First-principles data

| Compound | Space group | Case | Functional | Remark | Formation energy [eV] |
|---|---|---|---|---|---|
| MgTaIr2 | P4/mmm | neutral Mg on the Ir site, 32-atom supercell, referenced to the pure elements | LAK | doubtful: it includes the strain energy of another functional's geometry | 1.6 |
| Sc3CoCu2 | Cmmm | neutral Sc vacancy (14-fold site), 24-atom cell, from the pure elements | SevenNet-0 (machine-learned potential) | - | 1.0 |
| LiPd2 | Fd-3m | neutral Li monovacancy, Li-rich environment, 24 atoms per supercell | LDA | doubtful: it includes the strain energy of another functional's geometry | 2.8 |
| KCuH2 | C2/m | neutral H vacancy (site 1 of 2), 32-atom cell, from the pure elements | rMS-RPBEl | doubtful: it includes the strain energy of another functional's geometry | 1.2 |
| La2YPt2 | P4/mbm | neutral Y monovacancy, 30-atom supercell, referenced to the pure elements | MACE-MPA-0 (machine-learned potential) | - | 1.2 |
| Ta3In2Se6 | C2 | neutral In on the Ta site (site 2 of 2), 33-atom supercell, referenced to the pure elements | PBEsol | - | 2.9 |
| La2YLuO6 | P2_1/c | neutral Y on the Lu site, 40-atom supercell, referenced to the pure elements | r²SCAN | - | 0.1 |
| AgSe2O5 | P-1 | neutral interstitial Cu atom, 32-atom supercell, referenced to the pure elements | r²SCAN+D3(BJ) | doubtful: it includes the strain energy of another functional's geometry | -0.4 |
| Y8CTe4Se3 | R-3m | neutral Y monovacancy (13-fold site), 32-atom supercell, referenced to the pure elements | MACE-MPA-0 (machine-learned potential) | - | 1.6 |
| Y10Ga3Bi3 | P-62m | neutral Y monovacancy (next to 2 Bi, 3 Ga and 10 Y), 32-atom supercell, referenced to the pure elements | PBEsol | - | 3.3 |
| WTi3O8 | Immm | neutral O vacancy (site 1 of 3), 36-atom cell, from the pure elements | r²SCAN | doubtful | 5.6 |
| HfZr2NbZn8 | Cm | neutral Zn-on-Zr antisite (next to 1 Hf, 12 Zn and 3 Zr), 36-atom cell, from the pure elements | PET-OMat-S (machine-learned potential) | - | 0.7 |
| Mg2HfO4 | Fd-3m | neutral Hf monovacancy, 28-atom supercell, referenced to the pure elements | r²SCAN | - | 15.3 |
| Ta4CoSi | I422 | neutral Ta on the Si site, 24-atom supercell, referenced to the pure elements | r²SCAN+SOC | - | 4.2 |
| In3GaSe2S2 | Pm | neutral Ga on the In site (next to 1 In, 1 S and 2 Se), 32-atom supercell, referenced to the pure elements | LDA | - | -0.2 |
| Cs2IrF6 | Fm-3m | neutral Ir vacancy, 36-atom cell, from the pure elements | r²SCAN+D3(BJ) | doubtful: it includes the strain energy of another functional's geometry | 8.4 |
| Sn6Ge3Si | Cm | neutral Sn monovacancy (site 3 of 6), 30-atom supercell, referenced to the pure elements | SCAN+rVV10 | doubtful: it includes the strain energy of another functional's geometry | 1.5 |
| Ge2Bi2S2Te3 | R3m | neutral Te monovacancy (next to 6 Bi), 36-atom supercell, referenced to the pure elements | r²SCAN+rVV10 | - | 1.8 |
| MgPd4Sb | C2/m | neutral Sb on the Pd site (next to 3 Mg, 7 Pd and 2 Sb), 36-atom supercell, referenced to the pure elements | TM | doubtful: it includes the strain energy of another functional's geometry | 0.3 |
| PbSe3 | Pnma | neutral Pb monovacancy, Pb-rich environment, 32 atoms per supercell | r²SCAN+rVV10 | - | 2.0 |
| MgCdZnSe3 | P6_3mc | neutral Zn on the Cd site, 36-atom supercell, referenced to the pure elements | HSE06 | doubtful: it includes the strain energy of another functional's geometry | -0.3 |
| Ni7Sn8 | P2/m | neutral Sn interstitial, 30-atom cell, Ni-rich | r²SCAN | - | 2.7 |
| In3AlP4 | R-3m | neutral H interstitial, 32-atom cell, from the pure elements | HSE06 | doubtful: it includes the strain energy of another functional's geometry | -0.2 |
| Sc3ZrSb2 | P-4m2 | neutral Zr self-interstitial, 24-atom supercell, referenced to the pure elements | PBEsol | doubtful: a label or description may not fit the structure that was computed | 2.9 |
| ZrTaSeTe3 | P3m1 | neutral Te vacancy (site 1 of 3), 24-atom cell, from the pure elements | HSE06+D3(BJ) | doubtful: it includes the strain energy of another functional's geometry | 2.1 |
| Ba3MgAg3 | P-1 | neutral Mg monovacancy, 28-atom supercell, referenced to the pure elements | PBEsol | - | 0.8 |
| BaCaZn2Ge2 | P-3m1 | neutral Zn monovacancy, 24-atom supercell, referenced to the pure elements | r²SCAN | - | 1.4 |
| ZrSSe | P2/m | neutral S on the Se site, 24-atom supercell, referenced to the pure elements | rVV10 | - | -0.6 |
| Ni2InSn | Pmm2 | neutral Sn monovacancy (site 3 of 3), 24-atom supercell, referenced to the pure elements | PBEsol | - | 2.0 |
| KCr3O8 | P-1 | neutral Cr monovacancy (4-fold site), 36-atom supercell, referenced to the pure elements | r²SCAN | - | 9.3 |
| Sb2SeTe2 | P2_1/m | neutral Se monovacancy, 40-atom supercell, referenced to the pure elements | LDA | - | 1.4 |
| La4AgAl | P4/mmm | neutral Ag on the La site (next to 4 Ag, 1 Al and 9 La), 24-atom supercell, referenced to the pure elements | PET-OMat-S (machine-learned potential) | - | -0.1 |